Computed values

Calculations on trigonal Hf2CsSe3F3 [P-3, No. 147] with r2SCAN+rVV10 yield a lowest optical phonon frequency of 14 1/cm and a maximum phonon frequency ω_max at Γ (with NAC) of 581 1/cm.
Calculations on orthorhombic Ga2S3 (digallium trisulfide) [Imm2, No. 44] with r2SCAN+rVV10 yield a lowest optical phonon frequency of 87 1/cm, a maximum phonon frequency ω_max at Γ (with NAC) of 443 1/cm and a total width Δω of the hyperbolic spectral ranges of 149 1/cm.